Calculated properties

At the DFT (PBEsol) level, rhombohedral Br6GaIn2Na (R-3) (keeping the NaGaIn2Cl6 lattice) (remark: without LO-TO splitting) shows an ω_max(Γ) of 253 1/cm.
At the DFT (PBEsol) level, tetragonal BiOSe (I4/mmm) (at 2 GPa) (remark: without LO-TO splitting) shows an ω_max(Γ) of 399 1/cm.
According to PET-OMat-S (machine-learned potential), cubic LiPbRuTa (F-43m) (remark: without LO-TO splitting) has an ω_max(Γ) of 379 1/cm.
At the DFT (r2SCAN) level, rhombohedral Ca2FN (R-3m) (remark: without LO-TO splitting) shows an ω_max(Γ) of 488 1/cm.